Calculated properties

SSb₂Sr₄ [Cmce, no. 64] by r2SCAN+rVV10 → volume 36 Å³/atom
BiGe₂Ti₅ [I4/mcm, no. 140] by r2SCAN → shear modulus 72.2 GPa, Young's modulus 182 GPa, Poisson ratio 0.26, density 7.11 g/cm³, hydrostatic bulk modulus 125 GPa, universal anisotropy index 0.20
B₂Co₃O₆ kotoite by r2SCAN+U → elastic constant (C11) 301 GPa, elastic constant (C12) 114 GPa, elastic constant (C13) 102 GPa, elastic constant (C22) 230 GPa, elastic constant (C23) 84.8 GPa, elastic constant (C33) 264 GPa
Bi₄O₃Sr₁₀ [I4/mmm, no. 139] by r2SCAN+rVV10 → absorption of a small sphere in water (400 to 700 nm) 5.1 μm²/μm³, absorption of a small sphere in water (700 to 1350 nm) 16 μm²/μm³
C₆H₆AsBrO₃ [P2₁/c, no. 14] by r2SCAN+rVV10 shifted to the HSE06 gap → refractive index at 589 nm (along b) 1.74, refractive index at 589 nm (at 25° from a) 1.74, refractive index at 589 nm (at 51° from c) 2.03
GaMg₂Rh [P6₃/mmc, no. 194] by r2SCAN → mean Bader basin volume (Mg) 6.8 Å³, mean Bader basin volume (Rh) 35.4 Å³, mean Bader basin volume (Ga) 20.9 Å³
La2TaIr3 [R-3m] by r2SCAN → field gradient Vzz (La) 9.48 ×10²¹ V/m², field gradient's asymmetry (La) 0.00, quadrupole coupling size (La) 47.2 MHz, highest NQR line (La) 10.1 MHz, field gradient Vzz (Ta) -27.4 ×10²¹ V/m², field gradient's asymmetry (Ta) 0.00
Ir₄La₂SbSn₃ [P4̄m2, no. 115] by r2SCAN → mean interband ε2 from 800 to 2500 nm 35
C4H4Li2O6 [Cc] by r2SCAN+rVV10 → electron density of states mass 6.8 m_e, effective density of conduction states at 300 K 4.4e+20 per cm³, distance to the next conduction band 0.11 eV, hole mass 13 m_e, hole density of states mass 15 m_e, effective density of valence states at 300 K 1.4e+21 per cm³
GaP₃Te₄Y₈ [R3̄m, no. 166] by r2SCAN+rVV10 → reflectance (450 nm) 32 %, reflectance (550 nm) 26 %, reflectance (633 nm) 25 %, reflectance (650 nm) 25 %
Cr₂V₅W₅ [C2/m, no. 12] by r2SCAN → states at the Fermi level per eV per atom of its element (V 3d) 0.75, states at the Fermi level per eV per atom of its element (W 5d) 0.30, states at the Fermi level per eV per atom of its element (Cr 3d) 0.53
Hf3NbZn8 [R3m] by r2SCAN → field gradient Vzz (Nb) -2.84 ×10²¹ V/m², field gradient's asymmetry (Nb) 0.00, quadrupole coupling size (Nb) 22.0 MHz, highest NQR line (Nb) 3.66 MHz